When anti-NiAs-type niobium mononitride (+0.5% biaxial strain in the (11-20) plane) is calculated with SCAN, the average DOS within approximately ±0.2 eV of the Fermi level is 0.187 states/eV per atom, the ⟨v<sub>F</sub>⟩ is 4.417 10⁵ m/s, the energy relative to the unstrained structure is 0.918 meV/atom and the average in-plane normal stress (+ tensile, − compressive) is 3.354 GPa.
When Ni3Sn-type Ti<sub>3</sub>In is calculated with HSE06, the average DOS within approximately ±0.2 eV of the Fermi level is 0.479 states/eV per atom.
When CrNi<sub>2</sub>Ag (#123) (at 5 GPa) is calculated with r²SCAN+SOC, the average DOS within approximately ±0.2 eV of the Fermi level is 0.822 states/eV per atom and the ⟨v<sub>F</sub>⟩ is 3.425 10⁵ m/s.
We ran HSE06 on Ni<sub>7</sub>Ag (#225) (on the lattice of Pd7Ag) (remark: doubtful) and found that its average DOS within approximately ±0.2 eV of the Fermi level is 0.271 states/eV per atom.
We ran HSE06 on BaLaZr<sub>2</sub>O<sub>5</sub> (#123) (on the lattice of BaLaTi2O5) and found that its average DOS within approximately ±0.2 eV of the Fermi level is 0.105 states/eV per atom.
We ran r2SCAN on ordered Ba<sub>0.5</sub>Ca<sub>0.5</sub> (#166) and found that its average DOS within approximately ±0.2 eV of the Fermi level is 1.327 states/eV per atom, its ⟨v<sub>F</sub>⟩ is 2.745 10⁵ m/s, its free-carrier plasma energy averaged over all directions is 2.389 eV, its free-carrier plasma energy in the ab plane is 2.548 eV, its Drude plasma energy ħω_p along the c axis is 2.034 eV and its ρ<sub>0λ</sub> averaged over transport directions is 30.79 10⁻¹⁶ Ω m².
When Pd<sub>2</sub>Au (#15) is calculated with MS1, the average DOS within approximately ±0.2 eV of the Fermi level is 1.649 states/eV per atom.
We ran r²SCAN+SOC on MoAu (#11) (remark: doubtful) and found that its average DOS within approximately ±0.2 eV of the Fermi level is 0.523 states/eV per atom.
When titanium tritelluride (TiTe<sub>3</sub>) (#11) (at 8 GPa) is calculated with r²SCAN+D3(BJ), the average DOS within approximately ±0.2 eV of the Fermi level is 0.343 states/eV per atom.
When MgZr<sub>2</sub>Al (#139) is calculated with optB88-vdW, the average DOS within approximately ±0.2 eV of the Fermi level is 0.904 states/eV per atom and the ⟨v<sub>F</sub>⟩ is 3.849 10⁵ m/s.
When TaPt5 (C2/m) (-3% biaxial strain in the (001) plane) is calculated with PBEsol, the average DOS within approximately ±0.2 eV of the Fermi level is 0.608 states/eV per atom, the energy relative to the unstrained structure is 33.69 meV/atom and the average in-plane normal stress (+ tensile, − compressive) is -11.99 GPa.
We ran rSCAN on SrCuSn3 (I4mm) (on the lattice of SrCuGe3) and found that its average DOS within approximately ±0.2 eV of the Fermi level is 0.179 states/eV per atom.
We ran r²SCAN+rVV10 on FePt2Ni (P4/mmm) (+0.5% biaxial strain in the (001) plane) and found that its average DOS within approximately ±0.2 eV of the Fermi level is 0.600 states/eV per atom, its ⟨v<sub>F</sub>⟩ is 4.256 10⁵ m/s, its spin polarisation near the Fermi level is -55.24 % and its largest local spin magnetic moment μ<sub>spin</sub> is 3.449 μB.
When Ta2RuCu (Cmmm) is calculated with HSE06, the average DOS within approximately ±0.2 eV of the Fermi level is 0.473 states/eV per atom and the ⟨v<sub>F</sub>⟩ is 6.089 10⁵ m/s.
We ran r2SCAN on LaTi<sub>2</sub>Si<sub>4</sub> (#139) and found that its average DOS within approximately ±0.2 eV of the Fermi level is 0.407 states/eV per atom.
We ran r2SCAN on ZrNbCO (#123) (on the lattice of ZrNbCN) and found that its average DOS within approximately ±0.2 eV of the Fermi level is 0.380 states/eV per atom, its ⟨v<sub>F</sub>⟩ is 7.664 10⁵ m/s, its free-carrier plasma energy averaged over all directions is 7.301 eV, its free-carrier plasma energy in the ab plane is 8.184 eV, its Drude plasma energy ħω_p along the c axis is 5.092 eV and its ρ<sub>0λ</sub> averaged over transport directions is 7.484 10⁻¹⁶ Ω m².
When CdPdAu<sub>6</sub> (#139) is calculated with TM, the average DOS within approximately ±0.2 eV of the Fermi level is 0.341 states/eV per atom.
When NbRh (Pm-3m) is calculated with r2SCAN, the average DOS within approximately ±0.2 eV of the Fermi level is 1.658 states/eV per atom and the ⟨v<sub>F</sub>⟩ is 4.135 10⁵ m/s.
We ran r2SCAN on LaCu (#166) and found that its average DOS within approximately ±0.2 eV of the Fermi level is 1.179 states/eV per atom, its Drude plasma energy ħω_p along the c axis is 2.652 eV, its ρ<sub>0λ</sub> averaged over transport directions is 14.82 10⁻¹⁶ Ω m², its ρ<sub>0λ</sub> within the basal plane is 13.55 10⁻¹⁶ Ω m² and its out-of-plane (c-axis) ρλ product is 18.20 10⁻¹⁶ Ω m².
When Zr<sub>4</sub>PdHg (#123) is calculated with PBEsol, the average DOS within approximately ±0.2 eV of the Fermi level is 0.803 states/eV per atom.
We ran HSE06 on Au (Fm-3m) (+1.5% uniaxial strain along [001]) and found that its average DOS within approximately ±0.2 eV of the Fermi level is 0.235 states/eV per atom, its ⟨v<sub>F</sub>⟩ is 16.33 10⁵ m/s, its energy relative to the unstrained structure is 0.689 meV/atom and its uniaxial stress σ (positive in tension) is 0.554 GPa.
When RhTeS<sub>2</sub> (#12) (+2.4% biaxial strain in the (001) plane, other dimensions held) is calculated with HSE06, the average DOS within approximately ±0.2 eV of the Fermi level is 0.268 states/eV per atom and the ⟨v<sub>F</sub>⟩ is 6.674 10⁵ m/s.
We ran r2SCAN on BaMgPd<sub>2</sub>Ag<sub>2</sub> (#164) and found that its average DOS within approximately ±0.2 eV of the Fermi level is 0.383 states/eV per atom.
When NbTiSi (#139) (on the lattice of ZrTiSi) is calculated with r²SCAN+rVV10, the average DOS within approximately ±0.2 eV of the Fermi level is 0.688 states/eV per atom.